Simulation summary

r²SCAN predicts that a (2 1 1)-oriented surface of copper silicide (CuSi2) (space group Fm-3m) has a specific surface energy of 0.72 J/m2. r²SCAN predicts that the chalcopyrite ZnGeN2 (1 1 0) surface has a specific surface energy of 1.94 J/m2. r²SCAN gives the (100) surface of La4Si3 (space group I-43d) a specific surface energy of 0.96 J/m2. r2SCAN+U gives a (0001)-oriented surface of iron fluoride (Fe2F9) (space group R32) (remark: may be polar) a specific surface energy of 0.35 J/m2. LDA gives the (10-13) surface of Rb3Au3Zn4 (space group P-3m1) a specific surface energy of 0.56 J/m2. r²SCAN predicts that the γ′-Cu3Al (1 2 1) surface has a specific surface energy of 1.62 J/m2. r2SCAN+rVV10 gives the InGaSiSe2 (01-14) surface (space group P3m1) (remark: may be polar) a specific surface energy of 0.80 J/m2. r²SCAN gives the (221) surface of CsCl-type CaPd (space group Pm-3m) a specific surface energy of 0.88 J/m2. r²SCAN gives the (001) surface of Sn2GeSi (space group I-42d) (remark: may be polar) a specific surface energy of 0.90 J/m2. r²SCAN predicts that a (2 0 1)-oriented surface of Zr-Mo compound Zr5Mo (space group C2/m) has a specific surface energy of 1.70 J/m2. PBEsol gives the (112) surface of YCu2Si2 (space group I4/mmm) a specific surface energy of 1.65 J/m2. r2SCAN+rVV10 gives the CsPrGaPS2 (0 1 0) surface (space group Cmcm) a specific surface energy of 0.34 J/m2. r²SCAN gives the (001) surface of CuNb3O8 (space group P21/c) a specific surface energy of 0.72 J/m2. r²SCAN predicts that the BaPbZrPoO6 (0 0 1) surface (space group C2/c) (remark: perhaps lowered by a distortion) has a specific surface energy of 0.57 J/m2. r²SCAN predicts that the Na3Mg3Sc3TeSe8 (0 1 0) surface (space group Cm) has a specific surface energy of 0.63 J/m2. r2SCAN+rVV10 predicts that a (3 0 1)-oriented surface of rubidium tin telluride (Rb2SnTe4) (space group Pnma) (remark: perhaps lowered by a distortion) has a specific surface energy of 0.32 J/m2. r²SCAN predicts that a (0 1 0)-oriented surface of lead tin oxide (PbSn2O6) (space group Pbcn) has a specific surface energy of 1.43 J/m2. r²SCAN predicts that the (111) surface of YBi3O6 (space group Ia-3) has a specific surface energy of 0.29 J/m2. r2SCAN+rVV10 predicts that a (0 1 0)-oriented surface of thallium strontium titanium sulfide (Tl2SrTiS4) (space group P2_12_12) has a specific surface energy of 0.38 J/m2. r2SCAN+rVV10 gives the (101) surface of Ta3SeS8 (space group P21/m) a specific surface energy of 0.31 J/m2. r²SCAN predicts that the Ca6CBi2 (1 0 1) surface (space group P4/mmm) (remark: perhaps lowered by a distortion) has a specific surface energy of 0.73 J/m2. r²SCAN predicts that a (2 0 -1)-oriented surface of lithium palladium fluoride (LiPdF5) (space group C2/c) (remark: may be polar) has a specific surface energy of 0.43 J/m2. LDA predicts that the (10-13) surface of Hf3VB8 (space group P6/mmm) has a specific surface energy of 3.62 J/m2. r2SCAN+U predicts that the (10-2) surface of Pb5Ti5O14 (space group P1) (remark: may be polar) has a specific surface energy of 0.82 J/m2. r2SCAN+rVV10 gives the KMoOCl5 (2 0 1) surface (space group C2/m) a specific surface energy of 0.12 J/m2. r²SCAN gives a (3 1 0)-oriented surface of Co-Cu-Be compound CoCu3Be4 (space group Im-3m) a specific surface energy of 2.39 J/m2. r²SCAN gives the CuAlSi2As4 (0 1 2) surface (space group Pc) a specific surface energy of 0.74 J/m2. r²SCAN predicts that a (0 0 1)-oriented surface of scandium hafnium nitride (Sc3Hf4N8) (space group C2/m) has a specific surface energy of 1.36 J/m2. r²SCAN predicts that the monoclinic PdSe2 (1 1 0) surface has a specific surface energy of 0.65 J/m2. r²SCAN gives the CuZn2Au3Si2Te8 (1 0 0) surface (space group P2) (remark: may be polar) a specific surface energy of 0.25 J/m2. r2SCAN+rVV10 gives a (3 3 1)-oriented surface of W-Mo compound W5Mo (space group Cmmm) a specific surface energy of 4.00 J/m2. r²SCAN predicts that a (10-10)-oriented surface of Sr-Co-Al compound SrCo2Al9 (space group P6/mmm) (NM calculation) has a specific surface energy of 1.39 J/m2.